Li<sub>2</sub>B<sub>3</sub>C<sub>2</sub>N (space group Cmcm), (001) slab by r2SCAN -> work function Φ 1.23 eV
CoTe<sub>3</sub> (space group Pnnm), (103) slab, nonmagnetic calculation by r2SCAN+rVV10 -> work function Φ 4.90 eV
Ba<sub>3</sub>ScRuSbO<sub>4</sub> (space group P4/nmm), (001) slab by r2SCAN+rVV10 -> work function Φ 1.37 eV
C49 titanium disilicide, (010) slab by r2SCAN -> work function Φ 4.18 eV [experiment: TiSi2 (Fddd): work function 3.95 eV]